Calculated properties

Task: estimate the r2SCAN-D4//ωB97X-D3(BJ) result for gas-phase Sc(N(CH$_{3}$)$_{2}$)3 + H -> Sc(CH$_{3}$NCH$_{2}$)(N(CH$_{3}$)$_{2}$)2 + H$_{2}$ (remark: the same calculation in ωB97M-V missed its lab check on transition metals' reaction enthalpies).
Answer: reaction enthalpy at 298 K -105.5 kJ/mol

Q: What does ωB97M-V//ωB97X-D3(BJ) give for the gas-phase protolysis Ni(acac)2 + CH3CH(CH3)OH → Ni(CH3CH(CH3)O)(acac) + Hacac (Hacac: acetylacetone (enol), acac: acetylacetonate) (remark: this method missed its lab check on transition metals' reaction enthalpies; a ground state's spin is unsure)?
A: The reaction enthalpy at 298 K is 103.1 kJ/mol, the Gibbs energy of reaction at 100 °C and 1 bar is 99.3 kJ/mol, the Gibbs energy of reaction at 200 °C and 1 bar is 98.5 kJ/mol, the Gibbs energy of reaction at 300 °C and 1 bar is 97.9 kJ/mol and the Gibbs energy of reaction at 400 °C and 1 bar is 97.4 kJ/mol.

Task: estimate the ωB97M-V//ωB97X-D3(BJ) result for the gas-phase protolysis CoCl2 + HN(CH3)2 → Co(N(CH3)2)Cl + HCl (remark: this method missed its lab check on transition metals' reaction enthalpies).
Answer: reaction enthalpy at 298 K 87.2 kJ/mol, Gibbs energy of reaction at 100 °C and 1 bar 85.0 kJ/mol, Gibbs energy of reaction at 200 °C and 1 bar 84.5 kJ/mol, Gibbs energy of reaction at 300 °C and 1 bar 83.9 kJ/mol and Gibbs energy of reaction at 400 °C and 1 bar 83.2 kJ/mol

Task: estimate the PBE0-D3(BJ)//ωB97X-D3(BJ) result for the gas-phase protolysis Zr(N(CH3)2)4 + HCOOH → Zr(N(CH3)2)3(HCOO) + HN(CH3)2 (remark: the same calculation in ωB97M-V missed its lab check on transition metals' reaction enthalpies).
Answer: reaction enthalpy at 298 K -101.8 kJ/mol

Task: estimate the PBE0-D3(BJ)//ωB97X-D3(BJ) result for the homogeneous gas-phase protolytic reaction between RuH(O)F$_{3}$ and H$_{2}$ producing RuH$_{2}$(O)F$_{2}$ and HF (remark: the same calculation in ωB97M-V missed its lab check on transition metals' reaction enthalpies; a species has a lower, rearranged form).
Answer: reaction enthalpy at 298 K -51.9 kJ/mol

Task: estimate the ωB97M-V//PBE0-D3(BJ) result for the gas-phase reaction CH3C(CH3)NCHCH2 → CH3C(CH3)N + CH2CH (remark: not checked against measurements).
Answer: reaction enthalpy at 298 K 365.4 kJ/mol

Task: estimate the PW6B95-D3(BJ)//ωB97X-D3(BJ) result for the metathesis reaction GaH$_{2}$(CH$_{3}$) + BH$_{3}$ → GaH$_{3}$ + BH$_{2}$CH$_{3}$ in the gas phase (remark: not checked against measurements).
Answer: reaction enthalpy at 298 K -24.3 kJ/mol

Q: What does CCSD(T)//ωB97X-D3(BJ) give for the gas-phase abstraction ScBr3 + SiCl3 → ScBr2 + SiBrCl3 (remark: the same calculation in ωB97M-V missed its lab check on transition metals' reaction enthalpies)?
A: The reaction enthalpy at 298 K is 59.5 kJ/mol.

Task: estimate the CCSD(T)//ωB97X-D3(BJ) result for the gas-phase silylation Zn(C2H5)2 + Si2Cl6 → Zn(SiCl3)(C2H5) + SiCl3CH2CH3 (remark: not checked against measurements).
Answer: reaction enthalpy at 298 K -72.4 kJ/mol

Task: estimate the ωB97M-V//ωB97X-D3(BJ) result for the gas-phase protolysis W((CH3)3CN)2(N(CH3)2)2 + N2H4 → W((CH3)3CN)2(N(CH3)2)(NH2NH) + HN(CH3)2 (remark: this method missed its lab check on transition metals' reaction enthalpies).
Answer: reaction enthalpy at 298 K 3.7 kJ/mol, Gibbs energy of reaction at 100 °C and 1 bar -0.7 kJ/mol, Gibbs energy of reaction at 200 °C and 1 bar -2.4 kJ/mol, Gibbs energy of reaction at 300 °C and 1 bar -4.1 kJ/mol and Gibbs energy of reaction at 400 °C and 1 bar -5.9 kJ/mol

Q: What does CCSD(T)//ωB97X-D3(BJ) give for the homogeneous gas-phase protolytic reaction between Pt(CH$_{3}$)$_{2}$(CO)$_{2}$ and CH$_{3}$OH producing Pt(CH$_{3}$O)(CH$_{3}$)(CO)$_{2}$ and CH$_{4}$ (remark: the same calculation in ωB97M-V missed its lab check on transition metals' reaction enthalpies)?
A: The reaction enthalpy at 298 K is -14.5 kJ/mol.

Task: estimate the ωB97M-V//ωB97X-D3(BJ) result for the metathesis reaction CuI + SiCl$_{4}$ → CuCl + SiCl$_{3}$I in the gas phase (remark: not checked against measurements).
Answer: reaction enthalpy at 298 K 63.0 kJ/mol, Gibbs energy of reaction at 100 °C and 1 bar 58.3 kJ/mol, Gibbs energy of reaction at 200 °C and 1 bar 57.2 kJ/mol, Gibbs energy of reaction at 300 °C and 1 bar 56.1 kJ/mol and Gibbs energy of reaction at 400 °C and 1 bar 55.1 kJ/mol